Computed values

* hydroxylated β-Ga2O3(010), with 5.8 terminal OH and 5.8 bridging OH per nm², surface Ga atom (bonded to 5 O, and to O of the adsorbate; 1.8 Å below the adsorbate-free surface's top heavy atom) beside the adsorbed product of the step O-GaMe2* + H2O → O-GaMe(OH)* + CH4 (earlier: GaMe3 binds at O-H and loses Me as CH4), coverage 0.73 per nm²: HSE06 ΔSCF on r2SCAN+rVV10 geometries (remark: its lab check passed, but had no case like this; the product may have lower forms) core-level Ga 2p3/2 binding-energy shift (relative to the substrate's own line) -0.20 eV